Calculations on Ag₂Co₃Cu (space group C2/m, #12) with PBEsol yield a mean atomic volume of 13 A^3/atom. Calculations on CdHg₄Se₅ (space group I4̄, #82) (-4.5% biaxial strain in the (001) plane, other dimensions held) with PET-MAD-S 1.6+D3(BJ) (machine-learned potential) yield an E_strained − E_unstrained of 36.25 meV/atom and an avg. in-plane stress (+ = tension) of -4.426 GPa. With r²SCAN, we obtain for PbSe₂Ta (space group P6₃/mmc, #194) a compression modulus of 65 GPa. With r²SCAN, we obtain for M-niobium pentoxide (space group I4/mmm, #139) (-2% uniaxial strain along [110]) an E_strained − E_unstrained of 5.380 meV/atom and a σ (uniaxial, tension positive) of -6.160 GPa. With r²SCAN, we obtain for GeIrMnMo (space group F4̄3m, #216) (+2% uniaxial strain along [001]) (remark: doubtful) a mean atomic volume of 14 A^3/atom. Calculations on Al₂Cd₄Sr₃ (space group C2/m, #12) with PBEsol (remark: without LO-TO splitting) yield a maximum zone-center phonon frequency (no LO-TO splitting) of 243 cm^-1. Calculations on Fe2Pt2Ni3 (space group Cmmm) (+0.5% uniaxial strain along [100]) with PBEsol+DMFT yield a largest lasting magnetic moment of any d shell in the paramagnetic regime of 2.231 μB and a maximum equal-time d-shell moment of 2.596 μB. With G0W0+BSE, we obtain for LiNaO₄W (space group I4̄, #82) a lowest direct exciton binding energy of 3.699 eV, an energy of the first bright exciton of 4.688 eV and a BSE refractive index at 589 nm of 1.644. Calculations on Ti6Nb3FeCo2 (space group Cmmm) with PBEsol yield a mean atomic volume of 15 A^3/atom. With HSE06, we obtain for an atomically thin sheet of zirconium disulfide a theoretical bandgap energy of 2.1 eV. With PBE+U, we obtain for KO₇V₂Y (space group P4/mmm, #123) a net magnetization of 0.0 Bohr magnetons per atom. Calculations on calcium thiosilicate (space group P2₁/m, #11) with r²SCAN yield a mean atomic volume of 22 A^3/atom. Calculations on PuZn₂ (space group Fd3̄m, #227) with r²SCAN yield a net magnetization of 1.8 Bohr magnetons per atom. With SCAN, we obtain for Fe₃Ni₂Pt (space group Cmmm, #65) a net magnetization of 1.7 Bohr magnetons per atom. With r²SCAN, we obtain for Ca2AgCuS2F2 (space group P-4m2) a theoretical lowest direct bandgap of 1.752 eV. With PBEsol, we obtain for Lu2SSe2 (space group Immm) (+2% uniaxial strain along [001]) an electron effective mass m* of 0.34 m_e. With HSEsol, we obtain for CoFe₆Pt (space group P6̄m2, #187) (remark: not the ground state) a theoretical bandgap energy of 0.0 eV. Calculations on BrC₂CsN₂Pd (space group I4/mmm, #139) (at 2 GPa) with r2SCAN0 yield a theoretical lowest direct bandgap of 3.494 eV. Calculations on AuBiZn (space group Cmcm, #63) with vdW-DF2 yield a theoretical bandgap energy of 0.0 eV. With OFR2, we obtain for discandium carbide (space group P3̄m1, #164) (-1.5% biaxial strain in the (0001) plane) a mean atomic volume of 17 A^3/atom. Calculations on CrGa₂O₈Te (space group Cmmm, #65) (-2.4% biaxial strain in the (001) plane) with SevenNet-0 (machine-learned potential) yield an E_strained − E_unstrained of 10.54 meV/atom and an avg. in-plane stress (+ = tension) of -6.767 GPa. With r²SCAN, we obtain for Nb₃Ni₄Ru₅ (space group Pmmm, #47) a maximum distance from Nb to its first-shell neighbors of 2.698 angstrom. Calculations on Al₆As₃In₂Sb₅ (space group P3m1, #156) (-1.5% biaxial strain in the (0001) plane, other dimensions held) with PBEsol yield a reflectance at 589 nm of 39.43 %, a n(589 nm) of 4.336, an extinction coefficient at 589 nm of 0.398, a n(193 nm) of 0.932 and an extinction coefficient at 193 nm of 2.338. Calculations on Mg2ScIn3 (space group Cmmm) with r²SCAN yield a mean atomic volume of 22 A^3/atom.